DFT results

Q: What does GGA-PBEsol give for InTlBr₂Cl (space group P1, triclinic)?
A: The bulk modulus is 17 GPa.

Task: estimate the PET-OMat-S (machine-learned potential) result for MoCr₃W₂ (space group Amm2, orthorhombic).
Answer: bulk modulus 249 GPa

Q: What does PET-OMat-S (machine-learned potential) give for Ga₅InP₅Sb (space group P3m1, trigonal)?
A: The bulk modulus is 64 GPa.

Q: What does PET-OMat-S (machine-learned potential) give for CdTaN2 (space group P4/mmm)?
A: The bulk modulus is 235 GPa.